Calculated properties

| Compound | Case | Theory | Remark | 0 K thermochemical threshold energy [eV] |
|---|---|---|---|---|
| gas-phase dissociative ionization e⁻ + tBu-dad → (CH3)2CNCHCHNC(CH3)3⁺ (rearranged) + CH3 + 2 e⁻ | parent molecule: 1,4-di-tert-butyl-1,4-diazabutadiene | PBE0-D3(BJ)//ωB97X-D3(BJ) | - | 8.10 |
| dissociative electron attachment to gas-phase CFClBrI yielding Cl⁻ and CFBrI | - | CCSD(T)//ωB97X-D3(BJ) | not checked against measurements | -0.40 |
| the gas-phase dissociative electron attachment e⁻ + Zr(OtBu)4 → Zr(OtBu)3⁻ + OtBu | - | r2SCAN-D4//ωB97X-D3(BJ) | not checked against measurements | 4.56 |
| gas-phase ion-pair dissociation e⁻ + InCl2(NH2) → InCl(NH2)⁺ + Cl⁻ + e⁻ | - | CCSD(T)//ωB97X-D3(BJ) | not checked against measurements | 7.78 |
| gas-phase dissociative electron attachment e⁻ + SiF3(dmae) → SiF3 + dmae⁻ | dmae: 2-dimethylaminoethoxo | r2SCAN-D4//ωB97X-D3(BJ) | not checked against measurements | 3.58 |
| gas-phase dissociative electron attachment e⁻ + AuMe(CO) → AuMe⁻ + CO | - | CCSD(T)//ωB97X-D3(BJ) | not checked against measurements | 0.76 |
| gas-phase dissociative ionization e⁻ + VMe4 → VMe3⁺ (rearranged) + CH3 + 2 e⁻ | - | B2GP-PLYP-D3(BJ)//ωB97X-D3(BJ) | not checked against measurements | 8.83 |
| gas-phase DEA channel Zn(SH)2 + e⁻ → Zn(SH)⁻ + SH | - | PBE0-D3(BJ)//ωB97X-D3(BJ) | not checked against measurements | 1.85 |
| dissociative (e,2e) ionization of gas-phase InH3(OH2) to H2O⁺ and neutral InH3 | - | r2SCAN-D4//ωB97X-D3(BJ) | not checked against measurements | 12.82 |
| gas-phase ion-pair dissociation e⁻ + BCl(NH3) → B(NH3)⁺ + Cl⁻ + e⁻ | - | r2SCAN-D4//ωB97X-D3(BJ) | not checked against measurements | 7.48 |
| reaction AgCl(N2)(g) + e⁻ → AgCl⁺(g) + N2(g) + 2e⁻ | - | r2SCAN-D4//ωB97X-D3(BJ) | not checked against measurements | 10.65 |
| gas-phase dissociative ionization e⁻ + SnMe2F → SnMeF⁺ + CH3 + 2 e⁻ | - | r2SCAN-D4//ωB97X-D3(BJ) | not checked against measurements | 9.77 |
| gas-phase ion-pair formation e⁻ + ZrCl4(NHMe2) → ZrCl4⁻ + HNMe2⁺ + e⁻ | - | B2GP-PLYP-D3(BJ)//ωB97X-D3(BJ) | not checked against measurements | 7.82 |
| gas-phase dissociative ionization e⁻ + Sn(OH)(dmap) → Sn(dmap)⁺ + OH + 2 e⁻ | dmap: 1-dimethylamino-2-propoxo | B2GP-PLYP-D3(BJ)//ωB97X-D3(BJ) | not checked against measurements | 9.43 |
| process WH5(g) + e⁻ → WH4(g) + H⁺(g) + 2e⁻ | - | B2GP-PLYP-D3(BJ)//ωB97X-D3(BJ) | not checked against measurements | 15.87 |
| gas-phase dissociative electron attachment e⁻ + Si(vinyl)Cl2 → SiCl2⁻ + C2H3 | - | B2GP-PLYP-D3(BJ)//ωB97X-D3(BJ) | not checked against measurements | 1.26 |